As measured, unstrained CaO (lime, cubic, Fm-3m) has a refractive index of 1.837 (at 589 nm). Within HSE06+BSE, B1 CaO ((111)-plane biaxial strain: -2%) is found to have a BSE refractive index at 589 nm of 2.060.